crystal, symmetry, case, method, theoretical bandgap energy [eV], measured
InAl4As3Sb2, Imm2, -, HSE06 hybrid DFT, 1.55, -
InYAl, P63/mmc, -, DFT-LDA, 0.00, -
Ti4Ni4In2BiSb, "I-4, #82", -, GW (G0W0 from r²SCAN), 0.79, -
CuSnS3, "R-3, #148", uniaxially strained by -0.75% along [0001], HSE06+D3(BJ), 0.00, -
Mg2CuGa3, "Pmm2, #25", -, HSE12+SOC, 0.00, -
Rb3Na2I5, Immm, -, HISS, 4.75, -
Li2MgCdP2, P-4m2, -, r2SCAN meta-GGA, 1.79, -
ε-bismuth sesquioxide, -, -3% biaxial strain parallel to (100), HSE06 hybrid DFT, 2.98, "unstrained Bi2O3 (α, monoclinic, P21/c): band gap 2.85 eV"